Computed values

1. SiSn (Cm, #8): PET-OMat-S (machine-learned potential) volume 27.7 Å³/atom
2. TiTaSi2 (Cmmm, #65), under biaxial strain of +1.6% in the (010) plane: DFT-r2SCAN lowest optical phonon at the zone centre (negative if imaginary) 45.27 cm⁻¹